Ir2CoGa4 (space group R-3m), neutral Co-on-Ga antisite (13-fold site), 28-atom cell, from the pure elements
functional: PBEsol
formation enthalpy: 1.33 eV

ordered Ga0.2Al0.8N (space group No. 8), neutral N antisite on the Al site (site 1 of 4), 50-atom simulation cell, with respect to the elemental phases
functional: r2SCAN+D3(BJ)
remark: doubtful: it includes the strain energy of another functional's geometry
formation enthalpy: 10.52 eV

phosphorus(V) bromide (PBr5) (space group No. 57), neutral vacancy on the P sublattice, Br-rich limit, 48-atom supercell
functional: LDA
remark: doubtful: it includes the strain energy of another functional's geometry
formation enthalpy: -1.62 eV

Ti4Al5 (space group I4/mmm), neutral Al vacancy (next to 6 Al and 6 Ti), 27-atom cell, Al-rich
functional: r2SCAN
formation enthalpy: 2.21 eV

Cs2SeS2 (space group Cmc21), neutral Cs vacancy (site 1 of 2), 40-atom cell, from the pure elements
functional: HSE06
remark: doubtful: it includes the strain energy of another functional's geometry
formation enthalpy: 2.86 eV

Mg2Pb3S5 (space group C2/m), neutral S-on-Pb antisite (site 2 of 2), 40-atom cell, from the pure elements
functional: PBEsol+D3(BJ)
remark: doubtful: it includes the strain energy of another functional's geometry
formation enthalpy: 2.28 eV

NbZr2 (space group No. 129), neutral Zr antisite on the Nb site, Nb-rich limit, 24-atom supercell
functional: PET-OMAD-S (machine-learned potential)
formation enthalpy: 0.17 eV

InGaSeTe (space group P3m1), neutral Se vacancy (site 2 of 3), 36-atom cell, from the pure elements
functional: r2SCAN
remark: doubtful: it includes the strain energy of another functional's geometry
formation enthalpy: 3.27 eV

LaPdGeP (space group P4/nmm), neutral P vacancy, 32-atom cell, from the pure elements
functional: BLYP
remark: doubtful: it includes the strain energy of another functional's geometry
formation enthalpy: 1.02 eV

PtBaP2 (space group No. 10), neutral Pt antisite on the P site, 32-atom simulation cell, with respect to the elemental phases
functional: PBEsol
formation enthalpy: 1.26 eV

Ni6ScP4 (space group No. 187), neutral H interstitial defect, 33-atom simulation cell, with respect to the elemental phases
functional: LDA
remark: doubtful: it includes the strain energy of another functional's geometry
formation enthalpy: 0.73 eV

Al2In2NP3 (space group No. 25), neutral vacancy on the Al sublattice, 32-atom simulation cell, with respect to the elemental phases
functional: MACE-MPA-0 (machine-learned potential)
formation enthalpy: 3.67 eV